HSE06 on r2SCAN geometries run on amorphous indium zinc oxide with an atomic In:Zn ratio of 1:2, O atom (bonded to 3 In; 3.70 Å from the defect) at an O vacancy (charge 0; the missing O was bonded to 2 In and 2 Zn; nearest metals In at 1.8 Å, Zn at 1.8 Å, Zn at 2.5 Å, In at 2.7 Å and Zn at 3.1 Å) (remark: such values missed their lab check; a learned potential made the glass) finished: ¹⁷O QCC (C_Q) = 3.92 MHz
LAK on r2SCAN geometries run on a-In–Ga–Zn–O with cation ratio In:Ga:Zn = 1:2:1, O atom (bonded to 1 In, 1 Ga and 1 Zn; 3.10 Å from the defect) at an O vacancy (charge +2; the missing O was bonded to 1 In, 1 Ga and 1 Zn; nearest metals In at 2.1 Å, Zn at 2.3 Å, Ga at 2.6 Å, Ga at 3.7 Å and Ga at 3.9 Å) (remark: such values missed their lab check; a learned potential made the glass) finished: ¹⁷O QCC (C_Q) = 4.59 MHz
r2SCAN run on amorphous In-Ga-Zn oxide (In:Ga:Zn = 1:4:1), O atom (bonded to 2 Ga and 1 Zn; 3.27 Å from the defect) at an O vacancy (charge 0; the missing O was bonded to 1 In, 2 Ga and 1 Zn; nearest metals Ga at 1.5 Å, Zn at 1.7 Å, Ga at 2.3 Å, In at 2.3 Å and Ga at 3.5 Å) (remark: such values missed their lab check; a learned potential made the glass) finished: ¹⁷O QCC (C_Q) = 5.31 MHz, quadrupolar asymmetry parameter η_Q = 0.54
LAK on r2SCAN geometries run on amorphous gallium zinc oxide with an atomic Ga:Zn ratio of 5:1, O atom (bonded to 2 Ga and 1 Zn; 3.49 Å from the defect) at interstitial H (charge -1; as a hydroxyl; nearest metals Ga at 2.3 Å, Ga at 2.6 Å, Ga at 2.7 Å, Zn at 3.0 Å and Ga at 3.2 Å) (remark: such values missed their lab check; a learned potential made the glass; metals trap two of the electrons; includes a lasting rearrangement of the glass) finished: ¹⁷O QCC (C_Q) = 4.46 MHz